1. PbCaTe2 (P4/mmm): DFT-PBEsol softest optical mode frequency at q = 0 (negative if unstable) 35.11 cm^-1
2. PdAgGa2 (P4/mmm), on the lattice of PdCuGa2: DFT (LDA) computed band-gap energy 0.00 eV
3. BiScO2 (R-3m): SCAN computed band-gap energy 0.00 eV
4. C16H14IN3O2 (P1): r2SCAN+rVV10 formation energy -0.08 eV atom⁻¹
5. Al2P4N3As3 (Amm2), on the lattice of Al2B4N3As3: r2SCAN+D3(BJ) average nearest-neighbor distance ⟨dNN⟩ 1.829 Å
6. C4Si (R3m): GFN1-xTB (tight binding) computed minimum direct energy gap 4.061 eV
7. AuCeOS (Cmme), sheared by +3.6% between the [010] and [001] axes: DFT-HSE06 highest spin moment of any atom 0.949 Bohr magnetons
8. C7H8S (P21), +3.6% biaxial strain in the (010) plane: r2SCAN+D4 computed minimum direct energy gap 3.813 eV
9. TaPt (Pm-3m): mBEEF formation energy -0.34 eV atom⁻¹
10. TiBr2Cl (Amm2), (100)-plane biaxial strain: -0.5%: PBEsol+DMFT largest screened d-shell local moment in the paramagnetic phase 0.542 Bohr magnetons, maximum equal-time d-shell moment 1.439 Bohr magnetons, QP mass enhancement 1.663
11. FeSc2CaO6 (R-3): PET-OMat-S (machine-learned potential) softest optical mode frequency at q = 0 (negative if unstable) 139.3 cm^-1
12. CdS (R3m), +3% uniaxial strain along [1-100], other dimensions held: DFT-HSE06 computed band-gap energy 2.09 eV [observed: unstrained CdS (P63mc): band gap 2.42 eV (bulk)]
13. ordered In0.5Al0.5P0.5Sb0.5 (P3m1), in the InGaPSb lattice: GW (G0W0@HSE06) computed minimum direct energy gap 0.996 eV
14. VOBr2 (Immm), alternating spin-up and spin-down (001) planes: rev-vdW-DF2 near-Fermi-level density of states (DOS, window half-width ≈ 0.4 eV) 0.362 states/eV per atom, highest spin moment of any atom 1.065 Bohr magnetons, energy relative to the ferromagnetically initialized configuration 2.28 meV per V atom
15. ordered LiGa0.5Al0.5Se0.75S1.25 (P1): DFT-PBEsol computed band-gap energy 2.95 eV
16. UCs2Se4 (I4/mmm): DFT-PBEsol reciprocal of the direction-averaged inverse hole effective mass 0.602 m₀, arithmetic mean of the Voigt and Reuss shear moduli 11.03 GPa, E_VRH 29.03 GPa, elastic stiffness coefficient c11 82.97 GPa, elastic stiffness coefficient c12 9.40 GPa
17. ordered NbPdSi0.75Ge0.25 (Pm), uniaxial strain ε = -3.6% along [010]: DFT-PBEsol mean atomic volume 14.9 Å3/atom
18. Ni4Fe3Si (I4/mmm): DFT-PBEsol computed band-gap energy 0.00 eV
19. HgAu2GeTe2S2 (C2): PET-OMAD-S+D3(BJ) (machine-learned potential) (remark: without LO-TO splitting) highest phonon wavenumber at q = 0 (without LO–TO splitting) 350 cm^-1
20. AuCuNi2Te8 (C2/m): rev-vdW-DF2 mean atomic volume 24.0 Å3/atom
21. AlGa2NAs2 (P3m1): HSEsol computed band-gap energy 0.00 eV
22. Pb3SSe2 (P-3m1): DFT (LDA) (remark: doubtful: it includes the strain energy of another functional's geometry) formation energy -0.54 eV atom⁻¹
23. Hf2Al2BaO8 (P-3): DFT-HSE06 computed band-gap energy 5.75 eV
24. Fe3Pd2Co3 (P3m1), in the Co3Pd2Ge3 lattice: DFT-HSE06 computed band-gap energy 0.00 eV